At the HSE level, the gallium–nitrogen complex (Ga$_{\mathrm{Ge}}$–N$_{\mathrm{Ge}}$) in germanium-I (at the measured lattice, charge -1, spin 1/2, about C3v symmetry, nucleus: Ge with 1 N at 2.08 Å and 3 Ge at 2.50 Å, with the most spin, mean of 3 alike) (remark: the cell is far too small for this state; sensitive to the k-mesh; the isotropic part lacks core polarization) shows a smallest-magnitude principal value of the ⁷³Ge hyperfine tensor of -67.4 MHz, a ⁷³Ge principal hyperfine coupling constant of intermediate magnitude of -67.5 MHz and a principal ⁷³Ge HFCC of greatest magnitude of -74.3 MHz.